Simulation summary

Compound, Space group, Functional, ΔHf [eV per atom]
Pd2Cu2Au, "P4/nmm, #129", r2SCAN, -0.1